First-principles data

We ran HISS on InScN₂ in Cm and found that its volume is 15 Å³ per atom.
We ran DFT-HSE06 on MgO in P4₂/mnm (-1% uniaxial strain parallel to [110]) and found that its computed smallest direct gap is 5.046 eV. When unstrained MgO (rock-salt, Fm-3m) is measured, the band gap is 7.8 eV (approximate).